According to HSE06, a S-on-N substitution complexed with a Zr-on-Al substitution in wurtzite AlN (P63mc, #186) (charge 0, spin 1, about C3v symmetry, nucleus: Zr with 4 N at 2.12 to 2.46 Å and 1 S at 2.43 Å, part of the defect and with the most spin) (remark: not checked against measurements) has a C_Q(⁹¹Zr) of -7.99 MHz and a nuclear quadrupole coupling asymmetry η of 0.00.
According to PBEsol on HSE06 geometries, Ga on Zr's site next to N on O's site in monoclinic ZrO2 (P21/c) (charge +1, spin 1/2, on the O site with 3 Zr at a mean 2.09 Å, about C1 symmetry, nucleus: Zr with 7 O at 2.01 to 2.38 Å and 1 N at 2.95 Å, 2.95 Å from the atom with the most spin) (remark: this charge is never the stable one) has a C_Q(⁹¹Zr) of -38.7 MHz and a N↑ − N↓ in the atom's Voronoi cell of 0.008 electrons.
At the PBEsol on HSE06 geometries level, a Si-on-Hf substitution complexed with a H interstitial in ordered Hf0.5Zr0.5O2 (Pc, #7) (polar orthorhombic phase, Hf and Zr in alternate (001) planes, charge 0, spin 1/2, about C1 symmetry, nucleus: Zr with 7 O at 2.09 to 2.31 Å, 3.3 Å from the atom with the most spin) (remark: this charge is never the stable one) shows a C_Q(⁹¹Zr) of 18.5 MHz and a N↑ − N↓ in the atom's Voronoi cell of 0.007 electrons.
According to HSE06, a Zr-on-Si substitution complexed with a Zr-on-Si substitution in alpha-quartz SiO2 (charge -1, spin 1/2, about C1 symmetry, nucleus: Zr with 4 O at 1.97 to 1.99 Å, part of the defect and with the most spin) (remark: not checked against measurements; a lower, rearranged state exists) has a C_Q(⁹¹Zr) of 56.4 MHz and a nuclear quadrupole coupling asymmetry η of 0.79.